DFT results

When Ti(0001) on top of zircon-type YVO<sub>4</sub>(100) is calculated with r2SCAN+rVV10 (remark: this method failed its lab check), the work of separation is 2.65 J/m², the work of adhesion (at most twice the metal's surface energy) is 2.65 J/m² and the contact angle is 84 degrees.
We ran r2SCAN+rVV10 with HSE06 band edges on the 1L-MoSSe (S side down)/Cd(10-10) interface (remark: this method failed a lab check: a barrier's change between two contacts, against spectra) and found that its electron barrier is 0.271 eV and its hole barrier is 1.676 eV.
When I-42d CuAlSe2(110) on F-43m AlAs(110) is calculated with r2SCAN+rVV10 with dielectric-dependent hybrid r2SCAN band edges, the valence offset (film less substrate) is -0.12 eV.
We ran r2SCAN meta-GGA on a MoIr<sub>3</sub>/GaN(10-10) Schottky contact and found that its interface energy is 2.44 J/m².
When tetragonal AgGaTe<sub>2</sub>(101) on tetragonal AgInSe<sub>2</sub>(101), coincidence cell 2 is calculated with r2SCAN+rVV10, the work of separation is 0.92 J/m², the shortest distance across is 2.43 Å and the interface dipole is -0.09 eV.
When orthorhombic Ti<sub>3</sub>B<sub>4</sub>(001) on cubic ScAuSn(110) is calculated with r2SCAN+rVV10 (remark: this method failed a lab check: work of separation), the work of separation is 2.53 J/m².
We ran r2SCAN meta-GGA on CoSi on Si(001), with segregated Pt and found that its interface energy is 1.16 J/m².
When a TiNi<sub>2</sub>Ga/Ge(001) Schottky contact is calculated with r2SCAN with HSE06 band edges (remark: this method failed its lab check), the electron barrier is 0.30 eV and the hole barrier is 0.35 eV.
When a VSi<sub>2</sub>/Ge(001) Schottky contact is calculated with r2SCAN meta-GGA, the interface energy is 1.64 J/m².
We ran r2SCAN+rVV10 on the 1L-PdSe<sub>2</sub>/As(01-12) interface and found that its unrelaxed work of separation is 0.330 J/m², its spacing is 3.114 Å, its work function of the contact is 4.479 eV and its change of vacuum level on adding the sheet is 0.156 eV.
We ran r2SCAN+rVV10 on the tetragonal ZnSnAs<sub>2</sub>(100)/cubic InAs(100) heterointerface, coincidence cell 3 (remark: not checked against measurements) and found that its valence offset (film less substrate) is 0.21 eV and its conduction offset (film less substrate) is 0.46 eV.
When the 1L-TiS<sub>3</sub>/Rh(100) interface is calculated with r2SCAN+rVV10 (remark: the sheet didn't stay whole), the unrelaxed work of separation is 3.465 J/m², the spacing is 1.906 Å, the work function of the contact is 5.209 eV and the change of vacuum level on adding the sheet is -0.210 eV.